Simulation summary

| Compound | Symmetry | Case | Functional | Remark | Unstable stacking energy, atoms relaxed laterally as well as along the fault normal [mJ/m²] |
|---|---|---|---|---|---|
| tetragonal SnO2 | P4_2/mnm, No. 136 | [001](010) slip, interplanar spacing 0.92 Å at the slip plane | HSE06 on r2SCAN geometries | not checked against measurements | 2686 |